When O at the Σ5 (310)[001] symmetric tilt grain boundary in bcc Mo (interstitial, 1.27 solute atoms per nm²) is calculated with PBEsol + Landauer transport (remark: the same calculation in r2SCAN missed its lab check on pure metals' clean boundaries; may not be converged), the RA_doped − RA_clean is 0.113 fΩ m², the ASR (area-specific resistance) is 0.750 fΩ m², the mean electron reflectivity is 48.7 % and the ballistic Landauer conductance per unit area is 0.6494 ×10¹⁵ S/m².
We ran LAK + Landauer transport on interstitial H solute at the asymmetric 52.2° Σ75 (3 -4 0)/(2 -11 10) boundary in fcc Cu (site ranked 107 of 151 from the most stable by a learned potential, 1.04 solute atoms per nm²) (remark: the same calculation in r2SCAN missed its lab check on pure metals' clean boundaries; may depend on the cell's size) and found that its RA_doped − RA_clean is 0.016 fΩ m², its ASR (area-specific resistance) is 0.218 fΩ m², its mean electron reflectivity is 20.3 % and its ballistic Landauer conductance per unit area is 0.9301 ×10¹⁵ S/m².